First-principles data

| formula | case | method | remark | energy change from the hydride to a hydroxyl with two neighboring trapped electrons at charge -1 [eV] |
|---|---|---|---|---|
| interstitial H in amorphous In-Ga-Zn oxide (In:Ga:Zn = 2:2:1) | mean over sites | HSE06 (relaxed in HSE06) | a learned potential made the glass; not checked against measurements; some of its traps are shallow in r2SCAN, and may ionise in a larger cell | -0.56 |
| interstitial H in amorphous In-Zn oxide (In:Zn = 2:1) | mean over sites | HSE06 (relaxed in HSE06) | a learned potential made the glass; not checked against measurements; some of its traps are shallow in r2SCAN, and may ionise in a larger cell | -0.58 |
| interstitial hydrogen in amorphous indium gallium oxide (In:Ga = 2:1) | mean over sites | hybrid DFT (HSE06) | a learned potential made the glass; not checked against measurements; some of its traps are shallow in r2SCAN, and may ionise in a larger cell | -0.19 |
| hydrogen interstitial (H_i) in a-InGaZnO4 quenched at a rate of 3 K/ps | mean over sites | HISS | a learned potential made the glass; not checked against measurements; some of its traps are shallow in r2SCAN, and may ionise in a larger cell | -0.13 |
| interstitial hydrogen in amorphous gallium zinc oxide (Ga:Zn = 5:1) | mean over sites | DD-PBE0 | a learned potential made the glass; not checked against measurements; some of its traps are shallow in r2SCAN, and may ionise in a larger cell | -0.06 |
| interstitial hydrogen in amorphous indium gallium oxide (In:Ga = 3:1) | mean over sites | DFT (r2SCAN) | a learned potential made the glass; not checked against measurements; some of its traps are shallow in r2SCAN, and may ionise in a larger cell | -0.44 |
| interstitial hydrogen in amorphous indium gallium oxide (In:Ga = 1:1) | mean over sites | DD-PBE0 | a learned potential made the glass; not checked against measurements; some of its traps are shallow in r2SCAN, and may ionise in a larger cell | -0.39 |
| hydrogen interstitial (H_i) in a-In-Ga-Zn-O with In:Ga:Zn = 4:1:1 | mean over sites | DFT (r2SCAN) | a learned potential made the glass; not checked against measurements; some of its traps are shallow in r2SCAN, and may ionise in a larger cell | -0.48 |